Q: What does r²SCAN+rVV10 give for the interface between Ag(001) and NiSi(210)?
A: The work of interfacial separation per unit area is 2.31 J/m2, the work of adhesion (limited to the metal's work of cohesion) is 2.31 J/m2, the wetting angle is 38 deg and the interfacial separation is 1.67 Å.

Task: estimate the r²SCAN+rVV10 with HSE06 band edges result for cubic K$_2$PdCl$_6$(111) on hexagonal MoTe$_2$(0001).
Answer: barrier height for holes going from K$_2$PdCl$_6$ to MoTe$_2$ -1.61 eV and barrier height for electrons going from MoTe$_2$ to K$_2$PdCl$_6$ -0.68 eV

Q: What does r²SCAN+rVV10 give for I-42d AgInSe2(110) on F-43m InP(110) (remark: not checked against measurements)?
A: The barrier height for holes going from AgInSe$_2$ to InP is 0.07 eV and the barrier height for electrons going from InP to AgInSe$_2$ is -0.64 eV.

Task: estimate the r2SCAN result for Ni$_2$Ge on a SiGe(110) substrate.
Answer: areal energy density of the interface 0.50 J/m2

Q: What does HSE06 give for tetragonal Ga$_2$AsP(001) [zincblende (100)] on cubic ZnSe(100), lattice match 2 (remark: not checked against measurements)?
A: The barrier height for holes going from Ga$_2$AsP to ZnSe is 0.36 eV and the barrier height for electrons going from ZnSe to Ga$_2$AsP is -0.23 eV.

Task: estimate the r²SCAN+rVV10 with HSE06 band edges result for PbI$_2$ monolayer/VTe$_2$ (remark: this method failed a lab check: a barrier's change between two contacts, against spectra).
Answer: hole injection barrier 1.98 eV

Q: What does r²SCAN+rVV10 with HSE06 band edges give for monoclinic PbTi$_3$O$_7$(100) on cubic ScPdSb(110)?
A: The barrier height for holes going from PbTi$_3$O$_7$ to ScPdSb is -2.99 eV and the barrier height for electrons going from ScPdSb to PbTi$_3$O$_7$ is -0.10 eV.

Task: estimate the a dielectric-dependent hybrid with spin–orbit coupling result for the interface of CaHfO3 with BiAlxY1−xO3 (x = 0.5) on CaHfO3(001).
Answer: barrier height for holes going from CaHfO$_3$ to BiAl$_{0.5}$Y$_{0.5}$O$_3$ -0.982 eV, calculated E$_g$(CaHfO$_3$) 6.698 eV and calculated E$_g$(BiAl$_{0.5}$Y$_{0.5}$O$_3$) 3.587 eV